When Ag2O2Sr [C2/c, #15] is calculated with DFT-PBEsol, the calculated band gap is 1.6 eV.